Simulation summary

With r²SCAN, we obtain for substitutional Au on the Ti site in amorphous Ti42C17N41 (sample mean, one value per site) (remark: not checked against measurements; a learned potential made the glass; some hops don't start from their lowest state; only 2 sites gave a value; sites were chosen for an easy hop of the host's atom) a hopping barrier to a neighbouring vacant Ti site of 0.19 eV. With RPBE on r2SCAN geometries, we obtain for Bi on Ti's site in amorphous Ti42C17N41 (mean over sites) (remark: not checked against measurements; a learned potential made the glass; sites were chosen for an easy hop of the host's atom) a hopping barrier to a neighbouring vacant Ti site of 0.72 eV. With r²SCAN, we obtain for substitutional In on the Ti site in amorphous Ti42C17N41 (sample mean, one value per site) (remark: not checked against measurements; a learned potential made the glass; some hops end in hardly any well; sites were chosen for an easy hop of the host's atom) a hopping barrier to a neighbouring vacant Ti site of 0.46 eV. Calculations on substitutional Ag on the Ti site in amorphous Ti42C17N41 (sample mean, one value per site) with r²SCAN (remark: not checked against measurements; a learned potential made the glass; only 1 site gave a value; sites were chosen for an easy hop of the host's atom) yield a hopping barrier to a neighbouring vacant Ti site of 0.45 eV. Calculations on substitutional Si on the Ti site in amorphous Ti42C17N41 (sample mean, one value per site) with r²SCAN (remark: not checked against measurements; a learned potential made the glass; some hops end in hardly any well; sites were chosen for an easy hop of the host's atom) yield a hopping barrier to a neighbouring vacant Ti site of 1.14 eV. Calculations on Ru on Ti's site in amorphous TiSi (mean over sites) with PBEsol on r2SCAN geometries (remark: not checked against measurements; a learned potential made the glass; sites were chosen for an easy hop of the host's atom) yield a hopping barrier to a neighbouring vacant Ti site of 0.93 eV. Calculations on substitutional Zr on the Ti site in amorphous Ti42C17N41 (sample mean, one value per site) with r²SCAN (remark: not checked against measurements; a learned potential made the glass; sites were chosen for an easy hop of the host's atom) yield a hopping barrier to a neighbouring vacant Ti site of 1.05 eV. Calculations on W on Ti's site in amorphous Ti35Al15N50 (mean over sites) with PBEsol on r2SCAN geometries (remark: not checked against measurements; a learned potential made the glass; sites were chosen for an easy hop of the host's atom) yield a hopping barrier to a neighbouring vacant Ti site of 0.74 eV. Calculations on substitutional Sn on the Ti site in amorphous TiN (sample mean, one value per site) with PBEsol on r2SCAN geometries (remark: not checked against measurements; a learned potential made the glass; sites were chosen for an easy hop of the host's atom) yield a hopping barrier to a neighbouring vacant Ti site of 0.69 eV. Calculations on Pt on Ti's site in amorphous TiN (mean over sites) with r²SCAN (remark: not checked against measurements; a learned potential made the glass; sites were chosen for an easy hop of the host's atom) yield a hopping barrier to a neighbouring vacant Ti site of 0.54 eV. With RPBE on r2SCAN geometries, we obtain for substitutional In on the Ti site in amorphous TiN (sample mean, one value per site) (remark: not checked against measurements; a learned potential made the glass; some hops end in hardly any well; sites were chosen for an easy hop of the host's atom) a hopping barrier to a neighbouring vacant Ti site of 0.41 eV and a relative activation energy for vacancy hopping vs Ti (barrier difference less binding) of -0.94 eV. Calculations on substitutional Li on the Ti site in amorphous TiN (sample mean, one value per site) with RPBE on r2SCAN geometries (remark: not checked against measurements; a learned potential made the glass; some hops end in hardly any well; sites were chosen for an easy hop of the host's atom) yield a hopping barrier to a neighbouring vacant Ti site of 0.09 eV and a relative activation energy for vacancy hopping vs Ti (barrier difference less binding) of -0.79 eV. Calculations on substitutional Na on the Ti site in amorphous TiN (sample mean, one value per site) with RPBE on r2SCAN geometries (remark: not checked against measurements; a learned potential made the glass; sites were chosen for an easy hop of the host's atom) yield a hopping barrier to a neighbouring vacant Ti site of 0.37 eV. With PBEsol on r2SCAN geometries, we obtain for Rh on Ti's site in amorphous TiSi (mean over sites) (remark: not checked against measurements; a learned potential made the glass; some hops don't start from their lowest state; sites were chosen for an easy hop of the host's atom) a hopping barrier to a neighbouring vacant Ti site of 0.77 eV. With r²SCAN, we obtain for Nb on Ti's site in amorphous TiN (mean over sites) (remark: not checked against measurements; a learned potential made the glass; sites were chosen for an easy hop of the host's atom) a hopping barrier to a neighbouring vacant Ti site of 2.16 eV. With RPBE on r2SCAN geometries, we obtain for substitutional Ru on the Ti site in amorphous Ti35Al15N50 (sample mean, one value per site) (remark: not checked against measurements; a learned potential made the glass; some hops don't start from their lowest state; sites were chosen for an easy hop of the host's atom) a hopping barrier to a neighbouring vacant Ti site of 0.53 eV.